Computed values

[rev-vdW-DF2//r2SCAN+rVV10] (2×1)-reconstructed Si0.5Ge0.5(100) with each dimer atom capped by one Cl, reaction SiH3Me → SiH2Me* + H* (SiH3Me = methylsilane), 1.22 nm² of surface per supercell (remark: not checked against measurements; one random arrangement of the alloy): E(adsorbed products) − E(separated reactants) = 0.39 eV
[r2SCAN on r2SCAN+rVV10 geometries] glassy GeS2, reaction Ge-S + H2O → Ge-OH + H-S of one molecule with one Ge-S bond, for one representative 2.23 Å Ge–S bond, attacked Ge coordinated by 4 S, leaving S by 2 Ge, Ge–S–Ge angle 109° (remark: the same calculation in r2SCAN+rVV10 missed its lab check on reaction energies; a learned potential made the glass): ΔE_r with respect to the isolated gas molecule and the empty glass host (exothermic if < 0) = 0.60 eV
[optB88-vdW//rev-vdW-DF2] the reaction cyclo[CH(SiCl)CHCHCHCH]* → cyclo[CH(Si)CHCHCHCH]* + Cl* on Si-terminated tetragonal MoSi2(112) (remark: not checked against measurements; the surface itself rearranges): ΔE_rxn (species adsorbed separately) = -0.04 eV
[HSE06-D3(BJ)//r2SCAN+rVV10] low-cristobalite SiO2(101) carrying 4.9 single silanol (≡Si–OH) sites per nm², etch step (*CH2)(*O)2SiF + HF(g) + NH3(g) → (*CH2)(*O)SiF2 + *OH + NH3(g) (HF breaking the Si-O back bond, with NH3 as the proton's relay; CH2 in place of one of the site's O neighbours), simulation box with 1.63 nm² in-plane area (remark: not checked against measurements): reaction energy from separated reactants to separated products = 0.27 eV, ΔE on going from isolated reactants to isolated products at the preferred site among those tested = -0.29 eV, ΔE (separated reactants → adsorbed products) = -0.32 eV
[rev-vdW-DF2] surface reaction CCHCC(C)O_ads → CCHC_ads + CCO_ads over Ir(211) (remark: not checked against measurements): ΔE_rxn (species adsorbed separately) = -0.31 eV
[RPBE//rev-vdW-DF2] Cl atom transfer from adsorbed SiCl3N(CH3)2 to the Si-terminated NiSi2(111) surface, leaving SiCl2N(CH3)2* (remark: not checked against measurements): ΔE_rxn (species adsorbed separately) = -0.69 eV
[rev-vdW-DF2] conversion of Ta(NH3)Br* to Ta(HBr)(NH2)* on N-terminated ε-TaN(10-11) (remark: this method puts whole depositions too far uphill): ΔE_rxn (species adsorbed separately) = 1.46 eV
[optB88-vdW//rev-vdW-DF2] CH3CH(CH2)CH3 loss from surface-bound Al(CH3CH(CH2)CH3), with both fragments remaining adsorbed, on Al/Co-terminated CoAl(110) (remark: this method puts whole depositions too far uphill): ΔE_rxn (species adsorbed separately) = 0.68 eV
[r2SCAN+rVV10//rev-vdW-DF2] Al(CH3)2Cl(ads) → Al(CH3)2(ads) + Cl(ads) on Al-terminated γ-TiAl(110) (remark: this method puts whole depositions too far uphill; the slab's lower magnetic state isn't used): ΔE_rxn (species adsorbed separately) = 0.50 eV
[r2SCAN on r2SCAN+rVV10 geometries] glassy HfO2, reaction Hf-O + HF → Hf-F + H-O of one molecule with one Hf-O bond, single site chosen for a low-energy TS and product: bond length 1.92 Å, Hf under attack bound to 7 O, departing O bound to 2 Hf with a bond angle of 113° (remark: the same calculation in r2SCAN+rVV10 missed its lab check on reaction energies; a learned potential made the glass; other bonds change too; the search is unsure in glasses with a metal; the molecule falls apart with no barrier; the attacked bond doesn't fully break): ΔE_r with respect to the isolated gas molecule and the empty glass host (exothermic if < 0) = -1.51 eV
[HSE06-D3(BJ)//r2SCAN+rVV10] native oxide of molybdenum, modeled as amorphous MoO3 with 4.1 OH per nm², reaction Ru(EtCp)(NC4H4) → C11H12NRu* + H* (by C-H scission; Ru(EtCp)(NC4H4) = (ethylcyclopentadienyl)(pyrrolyl)ruthenium), 1.46 nm² of surface per supercell (remark: not checked against measurements; one patch of a glass that a learned potential made): E(adsorbed products) − E(separated reactants) = -1.09 eV
[optB88-vdW//rev-vdW-DF2] surface reaction CHCCH_ads → CHC_ads + CH_ads over Mo(321) (remark: not checked against measurements): ΔE_rxn (species adsorbed separately) = -0.45 eV
[rev-vdW-DF2] surface reaction CH2CHCH2NC* → CH2CHCHNC* + H* on the Ni-terminated δ-Ni2Si(100) surface (axes b < a < c) (remark: not checked against measurements): ΔE_rxn (species adsorbed separately) = 0.33 eV
[PBE0-D3(BJ) on r2SCAN+rVV10 geometries] borophosphosilicate glass with three B and two P to 14 Si (modelled as Si28B6P4O75), reaction Si-O + NH3 → Si-NH2 + H-O of one molecule with one Si-O bond, at one 1.66 Å bond picked for a low transition state, with the attacked Si bonded to 4 O, and the leaving O to 1 P and 1 Si at an angle of 123° to the bond (remark: the same calculation in r2SCAN+rVV10 missed its lab check on reaction energies; the glass is a bond-switching model; other bonds change too; includes a lasting rearrangement of the glass): ΔE_r with respect to the isolated gas molecule and the empty glass host (exothermic if < 0) = -0.04 eV
[optB88-vdW//r2SCAN+rVV10] bare Cu(111), reaction [CH3S]* + Hf(NMe2)4 → NMe2* + [CH3S]Hf(NMe2)3 (Hf(NMe2)4 = tetrakis(dimethylamido)hafnium) at a full inhibitor layer of methanethiol (bound by MeSH → CH3S* + ½ H2; 6.1 per nm²), 1.48 nm² cell (remark: not checked against measurements): E(adsorbed products) − E(separated reactants) = 1.13 eV
[optB88-vdW//rev-vdW-DF2] scission of surface-bound AlH(CH3) into surface-bound AlH and CH3 on the Al/Ir termination of IrAl(110) (remark: this method puts whole depositions too far uphill; a bond is so stretched that an adsorbate may be little more than its pieces): ΔE_rxn (species adsorbed separately) = 0.81 eV